Simulation summary

[transition-state theory on ωB97M-V//r²SCAN+rVV10] otherwise H-passivated Si(001)-2×1 surface, reaction H2O(g) → OH* + H* (dissociative adsorption) at neighbouring atoms of two dimers in one row (bare Si and bare Si), A = 2.36 nm² per surface cell (remark: r2SCAN+rVV10 missed its lab check on barriers): log10(k/s⁻¹) from the adsorbed state at 400 °C = 12.2, log10(k/s⁻¹) from the adsorbed state at 600 °C = 12.4, log10(k/s⁻¹) from the adsorbed state at 800 °C = 12.4, log10(k/s⁻¹) from the adsorbed state at 1000 °C = 12.5
[transition-state theory on r²SCAN+rVV10] hydroxylated α-cristobalite SiO2(101) with 4.9 single silanols per nm², reaction O-H* + TaCl5 → O-TaCl4* + HCl (first ligand exchange), A = 1.63 nm² per surface cell (remark: this method missed its lab check on barriers; the products lie above the transition state): log10(k/s⁻¹) from the adsorbed state at 100 °C = 6.6, log10(k/s⁻¹) from the adsorbed state at 200 °C = 7.8, log10(k/s⁻¹) from the adsorbed state at 300 °C = 8.6, log10(k/s⁻¹) from the adsorbed state at 400 °C = 9.1
[transition-state theory on RPBE//r²SCAN+rVV10] otherwise clean Ge(001)-2×1, strained by −1.5% in its plane, reaction SiH2* → SiH* + H* (decomposition of an adsorbed fragment; the group's H moves to a surface Ge atom that is bonded to its site) bridging neighbouring atoms of two dimers in one row (Ge and Ge), 2.48 nm² cell (remark: r2SCAN+rVV10 missed its lab check on barriers): log10(k/s⁻¹) at 300 °C = 3.6, log10(k/s⁻¹) at 400 °C = 5.0, log10(k/s⁻¹) at 500 °C = 6.1
[transition-state theory on RPBE//r²SCAN+rVV10] clean Ge(001)-(2×1), reaction AsH3(g) → AsH2* + H* (dissociative adsorption; AsH2 goes to the Ge atom and H to the Sn atom) at neighbouring atoms of two dimers in one row (bare Ge and bare Sn), A = 2.56 nm² per surface cell (remark: r2SCAN+rVV10 missed its lab check on barriers; the adsorbed state is at another site): log10(k/s⁻¹) from the adsorbed state at 300 °C = 7.1
[transition-state theory on HSE06-D3(BJ)//r²SCAN+rVV10] β-Si3N4(0001) with 6.0 NH2 and 6.0 NH per nm², reaction N-H* + SiH2Cl2 → N-SiHCl2* + H2 (first ligand exchange), 1.50 nm² cell (remark: r2SCAN+rVV10 missed its lab check on barriers; other bonds change too): log10(k/s⁻¹) from the adsorbed state at 300 °C = 2.4, log10(k/s⁻¹) from the adsorbed state at 400 °C = 3.8
[transition-state theory on r²SCAN+rVV10] amorphous InGaZnO4 surface bearing 6.9 OH groups per nm², reaction O-SiH3* + H2O → O-SiH2(OH)* + H2 (co-reactant's ligand exchange; following O-H* + SiH3(NiPr2) → O-SiH3* + HNiPr2; the grafted Si is bonded to one O of the surface), A = 1.16 nm² per surface cell (remark: this method missed its lab check on barriers; a higher saddle may lie on the way; one patch of a glass that a learned potential made; the barrier may be largely the molecule's release from another site): log10(k/s⁻¹) from the adsorbed state at 400 °C = 2.3
[transition-state theory on rev-vdW-DF2//r²SCAN+rVV10] otherwise Cl-passivated Si(001)-2×1 surface, reaction Cl* + H* → HCl(g) (recombinative desorption) at the two atoms of one dimer (Ge-Cl and Ge-H), A = 2.36 nm² per surface cell (remark: r2SCAN+rVV10 missed its lab check on barriers; the products lie above the transition state): log10(k/s⁻¹) at 400 °C = 2.5, log10(k/s⁻¹) at 600 °C = 4.9, log10(k/s⁻¹) at 800 °C = 6.5, log10(k/s⁻¹) at 1000 °C = 7.5
[transition-state theory on rev-vdW-DF2//r²SCAN+rVV10] clean Ir(111), reaction WCl5 → WCl4* + Cl* (dissociative adsorption), A = 1.02 nm² per surface cell (remark: r2SCAN+rVV10 missed its lab check on barriers): log10(k/s⁻¹) from the adsorbed state at 100 °C = 9.4, log10(k/s⁻¹) from the adsorbed state at 200 °C = 10.1, log10(k/s⁻¹) from the adsorbed state at 300 °C = 10.6, log10(k/s⁻¹) from the adsorbed state at 400 °C = 10.9
[transition-state theory on HSE06-D3(BJ)//r²SCAN+rVV10] clean (10-10)-oriented slab of wurtzite ZnO, etch step *OH + *OH → *O + H2O(g) (H2O forming from OH and a neighbouring OH; once the site has reacted with 2 HCl), surface area of 1.34 nm² per cell (remark: not checked against measurements; the initial surface may have a lower form; the products lie above the transition state): log10(k/s⁻¹) for barrier crossing at 25 °C = -18.4, log10(k/s⁻¹) for barrier crossing at 250 °C = -4.7, log10(k/s⁻¹) for barrier crossing at 600 °C = 2.5
[transition-state theory on rev-vdW-DF2//r²SCAN+rVV10] clean Ru(0001), reaction Ru(dmbd)(CO)3 → Ru(dmbd)(CO)2* + CO* (dissociative adsorption; dmbd = 2,3-dimethylbutadiene), A = 1.01 nm² per surface cell (remark: r2SCAN+rVV10 missed its lab check on barriers; a lower path may exist): log10(k/s⁻¹) from the adsorbed state at 100 °C = 11.2, log10(k/s⁻¹) from the adsorbed state at 200 °C = 11.6, log10(k/s⁻¹) from the adsorbed state at 300 °C = 11.9, log10(k/s⁻¹) from the adsorbed state at 400 °C = 12.0
[transition-state theory on rev-vdW-DF2//r²SCAN+rVV10] bare amorphous HfO2, etch step *OH + *OH → *O + H2O(g) (H2O forming from OH and a neighbouring OH; once the site has reacted with 2 HBr), 1.19 nm² cell (remark: not checked against measurements; one patch of a glass that a learned potential made; the initial surface may have a lower form; the products lie above the transition state): log10(k/s⁻¹) for barrier crossing at 25 °C = -5.8, log10(k/s⁻¹) for barrier crossing at 250 °C = 2.3, log10(k/s⁻¹) for barrier crossing at 600 °C = 6.6
[transition-state theory on rev-vdW-DF2//r²SCAN+rVV10] Co(0001) at a terrace loading of 1.2 Cl/nm², etch step *CoCl + *Cl → CoCl2(g) (the Co is an adatom, and takes Cl from the terrace), surface area of 0.84 nm² per cell (remark: not checked against measurements; a higher saddle may lie on the way; the products lie above the transition state): log10(k/s⁻¹) for barrier crossing at 25 °C = 6.6, log10(k/s⁻¹) for barrier crossing at 250 °C = 9.3, log10(k/s⁻¹) for barrier crossing at 600 °C = 10.7
[transition-state theory on HSE06-D3(BJ)//r²SCAN+rVV10] otherwise clean (2×1)-Si(001) with a lone C atom right below the active site, reaction SiH2Cl* → SiH2* + Cl* (decomposition of an adsorbed fragment; the group's Cl moves to a surface Si atom that is two bonds from its site, and its Si atom bonds to a surface Si atom that is two bonds from its site) at the two atoms of one dimer (Si-SiH2Cl and Si-Cl), A = 2.36 nm² per surface cell (remark: r2SCAN+rVV10 missed its lab check on barriers; a state with two lone dangling bonds may have a lower, spin-polarized form; other bonds change too): log10(k/s⁻¹) at 400 °C = 6.4, log10(k/s⁻¹) at 600 °C = 7.9, log10(k/s⁻¹) at 800 °C = 8.9, log10(k/s⁻¹) at 1000 °C = 9.6
[transition-state theory on r²SCAN+rVV10] otherwise bare GaN(10-10), reaction CH3* + H* → CH4(g) (recombinative desorption) at two top atoms that surface each other across a trough (Ga-CH3 and N-H), A = 1.32 nm² per surface cell (remark: this method missed its lab check on barriers): log10(k/s⁻¹) at 700 °C = 5.8, log10(k/s⁻¹) at 900 °C = 7.1, log10(k/s⁻¹) at 1100 °C = 8.0
[transition-state theory on r²SCAN+rVV10] otherwise clean Si(001)-2×1 with one Sb atom in the nearest top site of the same kind that isn't bonded to the site, reaction H* + H* → H2(g) (recombinative desorption) at the two atoms of one dimer (Si-H and Si-H), A = 2.36 nm² per surface cell (remark: this method missed its lab check on barriers): log10(k/s⁻¹) at 400 °C = -5.4, log10(k/s⁻¹) at 600 °C = -1.1, log10(k/s⁻¹) at 800 °C = 1.7, log10(k/s⁻¹) at 1000 °C = 3.5
[transition-state theory on rev-vdW-DF2//r²SCAN+rVV10] clean InP(001)-2×4 with mixed dimers, reaction PH2C(CH3)3(g) → PHC(CH3)3* + H* (dissociative adsorption; PHC(CH3)3 goes to the In atom and H to the P atom) at the two atoms of one dimer (bare In and bare P), 2.77 nm² cell (remark: r2SCAN+rVV10 missed its lab check on barriers): log10(k/s⁻¹) from the adsorbed state at 400 °C = 5.2, log10(k/s⁻¹) from the adsorbed state at 550 °C = 6.6, log10(k/s⁻¹) from the adsorbed state at 700 °C = 7.6
[transition-state theory on r²SCAN+rVV10] (010) surface of YF3, ligand transfer F* + BCl3 → Cl* + BFCl2, which hands Cl to a top Y atom (originally bonded to 8 F), surface area of 1.66 nm² per cell (remark: this method missed its lab check on barriers; a lower path may exist; the products lie above the transition state; the saddle may be that of another motion): log10(k/s⁻¹) from the adsorbed state at 150 °C = 9.3, log10(k/s⁻¹) from the adsorbed state at 250 °C = 9.9, log10(k/s⁻¹) from the adsorbed state at 350 °C = 10.3
[transition-state theory on rev-vdW-DF2//r²SCAN+rVV10] Nb(110) with 3.3 F per nm² on its terrace, etch step *NbF2 + *F → NbF3(g) (the Nb is an adatom, and takes F from the terrace), 1.23 nm² cell (remark: not checked against measurements; the products lie above the transition state): log10(k/s⁻¹) for barrier crossing at 25 °C = 1.7, log10(k/s⁻¹) for barrier crossing at 250 °C = 6.6, log10(k/s⁻¹) for barrier crossing at 600 °C = 9.2
[transition-state theory on r²SCAN+rVV10] otherwise clean Si0.75Ge0.25(001)-2×1, strained to the lattice of Si (−1.0%), reaction Cl* + H* → HCl(g) (recombinative desorption) at the two atoms of one dimer (Ge-Cl and Ge-H), 2.36 nm² cell (remark: this method missed its lab check on barriers; one random arrangement of the alloy; the products lie above the transition state): log10(k/s⁻¹) at 400 °C = 1.2, log10(k/s⁻¹) at 600 °C = 4.0, log10(k/s⁻¹) at 800 °C = 5.7, log10(k/s⁻¹) at 1000 °C = 6.9
[transition-state theory on RPBE//r²SCAN+rVV10] Mo(110) with 0.9 F per nm² on its terrace, etch step *MoF3 + *F → MoF4(g) (the Mo is an adatom, and takes F from the terrace), 1.12 nm² cell (remark: not checked against measurements; a structure isn't fully relaxed; the path was followed in a higher electronic state; the products lie above the transition state): log10(k/s⁻¹) for barrier crossing at 25 °C = 7.1, log10(k/s⁻¹) for barrier crossing at 250 °C = 9.5, log10(k/s⁻¹) for barrier crossing at 600 °C = 10.8
[transition-state theory on r²SCAN+rVV10] W(110) at a terrace loading of 8.0 F/nm², etch step *WO2F + *F → WO2F2(g) (the W is an adatom, and takes F from the terrace), surface area of 1.13 nm² per cell (remark: not checked against measurements; the products lie above the transition state; the saddle may be that of another motion): log₁₀ k at 25 °C (k in s⁻¹, from the initial state) = 7.5, log₁₀ k at 250 °C (k in s⁻¹, from the initial state) = 9.8, log₁₀ k at 600 °C (k in s⁻¹, from the initial state) = 11.1
[transition-state theory on HSE06-D3(BJ)//r²SCAN+rVV10] AlN(0001), with OH on three in four of the top Al atoms and H2O on the rest, etch step *Al + *OH + HF(g) → *Al-F + H2O(g) (HF turning OH into H2O), 1.00 nm² cell (remark: not checked against measurements; other bonds change too; the polar slab has an unscreened field; the surface is metastable, as it has a lower form): log10(k/s⁻¹) from the adsorbed state at 25 °C = 2.0, log10(k/s⁻¹) from the adsorbed state at 250 °C = 6.4, log10(k/s⁻¹) from the adsorbed state at 600 °C = 8.7
[transition-state theory on HSE06-D3(BJ)//r²SCAN+rVV10] clean Si(001)-2×1, strained by +3.0% in its plane, reaction Ga (adatom) + Si (top layer) → Ga (top layer) + Si (adatom) (an adatom's exchange into the top layer), 2.51 nm² cell (remark: not checked against measurements; a bare dimer is flat rather than buckled in some state; on this stretched face a flat dimer may be lower): log10(k/s⁻¹) at 400 °C = 1.4, log10(k/s⁻¹) at 600 °C = 3.9, log10(k/s⁻¹) at 800 °C = 5.5, log10(k/s⁻¹) at 1000 °C = 6.7
[transition-state theory on rev-vdW-DF2//r²SCAN+rVV10] clean silicon (001) 2×1 surface under an equibiaxial in-plane strain of +3.0%, reaction Te (adatom) + Si (top layer) → Te (top layer) + Si (adatom) (an adatom's exchange into the top layer), A = 2.51 nm² per surface cell (remark: not checked against measurements; a bare dimer is flat rather than buckled in some state; its electronic state is in doubt; on this stretched face a flat dimer may be lower): log10 k (s⁻¹) for barrier crossing from the initial state of the path, 400 °C = 4.2, log10 k (s⁻¹) for barrier crossing from the initial state of the path, 600 °C = 6.2, log10 k (s⁻¹) for barrier crossing from the initial state of the path, 800 °C = 7.5, log10 k (s⁻¹) for barrier crossing from the initial state of the path, 1000 °C = 8.4